Computed values

1. SrRuO<sub>4</sub> in I4<sub>1</sub>/amd, calculated at 300 K: r2SCAN meta-GGA lattice thermal conductivity (a) 2.5 W/(m K), lattice thermal conductivity (b) 2.5 W/(m K), lattice thermal conductivity (c) 3.8 W/(m K)
2. MgCdTeSe in R3m: r2SCAN+rVV10 rms displacement along one axis at 0 K (Mg) 0.063 Å, rms displacement along one axis at 0 K (Cd) 0.048 Å, rms displacement along one axis at 0 K (Te) 0.043 Å, rms displacement along one axis at 0 K (Se) 0.047 Å
3. kappa-phase Zr<sub>9</sub>Mo<sub>4</sub>Fe: r2SCAN meta-GGA highest phonon frequency 242 cm-1, mean phonon frequency 149 cm-1, Debye temperature of the mean phonon frequency 286 K, widest phonon gap 0 cm-1, zero point energy 27.7 meV/atom, isochoric specific heat at 298 K 0.264 J/(g K)
4. niobium diphosphide in C2/m, p-type carriers: r2SCAN with spin–orbit coupling (remark: The undoped crystal's own electrons and holes change the coefficient by 10 μV/K or more up to 10²⁰ per cm³ at 300 K, up to 10²¹ at 600 K and up to 10²¹ at 900 K, and the second set's often at heavier doping and lower temperature too. Those values, of which some even have their sign reversed, hang on the overlap, and on giving electrons and holes the same relaxation time. r2SCAN can close a real gap. HSE06 gives these bands no gap) Seebeck coefficient at 900 K (doping 1e+18 per cm³) -3 μV/K, Seebeck coefficient at 900 K (doping 1e+19 per cm³) -1 μV/K, Seebeck coefficient at 900 K (doping 1e+20 per cm³) 19 μV/K, Seebeck coefficient at 900 K (doping 1e+21 per cm³) 75 μV/K